| compound | system | theory | remark | result |
|---|---|---|---|---|
| α-cristobalite SiO2(101) surface with 2.4 OSi(CH3)3 and 2.4 OH groups per nm² | surface Si atom (bonded to O and 2 C, and to O of the adsorbate; 1.4 Å below the adsorbate-free surface's top heavy atom) beside reacted benzaldehyde (turned into C8H9O (with CH3 from the slab, on Si)), coverage 0.61 per nm² | r²SCAN ΔSCF on r²SCAN+rVV10 geometries | its lab check passed, but had no case like this; one of several forms of this termination; other products may be lower | EB(Si 2p3/2) (adsorbate-free surface E_vac = 0, calibrated to one experimental line) 106.23 eV; Si 2p3/2 binding energy shift relative to the substrate peak -1.61 eV; Si 2p3/2 initial-state shift vs. the substrate line -1.36 eV; final-state term of ΔEB(Si 2p3/2) relative to the substrate peak -0.25 eV |
| bare Si(100) slab with p(2×2) dimer buckling | surface Si atom (bonded to 3 Si, and to Sn of the adsorbate; 0.3 Å below the adsorbate-free surface's top heavy atom) beside reacted SnCl4 (split into Cl2Sn (on Si) and 2 × Cl (on Si)), coverage 0.85 per nm² | HSE06 ΔSCF on r²SCAN+rVV10 geometries | its lab check passed, but had no case like this; other products may be lower | EB(Si 2p3/2) (adsorbate-free surface E_vac = 0, calibrated to one experimental line) 104.47 eV; Si 2p3/2 binding energy shift relative to the substrate peak 0.17 eV |
| Si-terminated bare CoSi2(111) surface (outermost trilayer Si-Co-Si) | surface Si atom (bonded to 2 Co and Si, and to O of the adsorbate; 0.1 Å above the adsorbate-free surface's top heavy atom) beside reacted N2O (split into N2 (on Co) and O (on Si)), coverage 0.91 per nm² | RPBE ΔSCF on r²SCAN+rVV10 geometries | its lab check passed, but had no case like this; other products may be lower | Si 2p3/2 BE (vs. EF, one-point calibration to experiment) 99.26 eV; Si 2p3/2 binding energy shift relative to the substrate peak -0.24 eV |
| bare a-InGaZnO4 | Si atom (bonded to 3 Cl and Si, and to O of the surface) of intact adsorbed Si2Cl6, coverage 0.86 per nm² | HSE06 ΔSCF on r²SCAN+rVV10 geometries | its lab check passed, but had no case like this; one small patch, and a learned potential made the glass; at best metastable, as a reacted form is lower | EB(Si 2p3/2) (adsorbate-free surface E_vac = 0, calibrated to one experimental line) 108.81 eV |
| pristine (0001) facet of β-phase Si3N4 | surface Si atom (bonded to 3 N, and to Cl of the adsorbate; 0.3 Å below the adsorbate-free surface's top heavy atom) beside intact adsorbed SiMe3Cl, coverage 0.67 per nm² | PBEsol ΔSCF on r²SCAN+rVV10 geometries | its lab check passed, but had no case like this; the surface is metastable, as it has a lower form; at best metastable, as a reacted form is lower | EB(Si 2p3/2) (adsorbate-free surface E_vac = 0, calibrated to one experimental line) 107.13 eV; Si 2p3/2 binding energy shift relative to the substrate peak 0.40 eV |
| bare Cu(111) | Si atom (bonded to 3 H, and to 3 Cu of the surface) of intact adsorbed SiH3, coverage 1.14 per nm² | r²SCAN ΔSCF on r²SCAN+rVV10 geometries | its lab check passed, but had no case like this | Si 2p3/2 BE (vs. EF, one-point calibration to experiment) 99.58 eV |
| bare (010) surface of NiSi (space group Pnma, b < a and b < c) | surface Si atom (bonded to 4 Ni and Si, and to Br of the adsorbate; 0.1 Å above the adsorbate-free surface's top heavy atom; one of 2 alike) beside reacted Br2 (split into 2 × Br (on Si)), coverage 0.89 per nm² | PBEsol ΔSCF on r²SCAN+rVV10 geometries | its lab check passed, but had no case like this; the thin slab distorts; the surface is metastable, as it has a lower form; other products may be lower | Si 2p3/2 BE (vs. EF, one-point calibration to experiment) 99.93 eV; Si 2p3/2 binding energy shift relative to the substrate peak 0.17 eV |
| TiSi2(001) (Strukturbericht C54, clean surface) | surface Si atom (bonded to 2 Si and 3 Ti, and to Pt of the adsorbate; 0.2 Å above the adsorbate-free surface's top heavy atom; one of 2 alike) beside intact adsorbed Pt(MeCp)Me3, coverage 0.64 per nm² | RPBE ΔSCF on r²SCAN+rVV10 geometries | its lab check passed, but had no case like this; the thin slab distorts; the surface is metastable, as it has a lower form; partly dissociated, with a bond stretched by over 18%; at best metastable, as a reacted form is lower | Si 2p3/2 BE (vs. EF, one-point calibration to experiment) 99.30 eV; Si 2p3/2 binding energy shift relative to the substrate peak 0.22 eV |
| clean Ir(111) | Si atom (in C6H18N3Si; bonded to 3 N, and to Ir of the surface) of reacted SiH(NMe2)3 (split into C6H18N3Si (on Ir) and H (on Ir)), coverage 0.98 per nm² | r²SCAN ΔSCF on r²SCAN+rVV10 geometries | its lab check passed, but had no case like this; other products may be lower | Si 2p3/2 BE (vs. EF, one-point calibration to experiment) 100.92 eV |
| clean α-Al2O3(0001) surface | Si atom (bonded to 3 H and N) of intact adsorbed SiH3(NiPr2), coverage 0.73 per nm² | PBEsol ΔSCF on r²SCAN+rVV10 geometries | its lab check passed, but had no case like this; at best metastable, as a reacted form is lower | EB(Si 2p3/2) (adsorbate-free surface E_vac = 0, calibrated to one experimental line) 106.32 eV |
| gaseous dimethylsilane (SiH2Me2) | Si atom (bonded to 2 H and 2 C), isolated molecule | HSE06 ΔSCF on r²SCAN+rVV10 geometries | - | Si 2p3/2 core-electron binding energy (CEBE) relative to vacuum after calibration to a single measured line 106.29 eV; Si 2p3/2 binding energy shift relative to Si bonded to 4 H in gas-phase SiH4 -0.81 eV |